Calculated properties

Q: What does HSE06@PBE give for a 2D sheet of ordered W₀.₅Mo₀.₅Te₂?
A: The conduction band minimum below the vacuum level is 3.3 eV.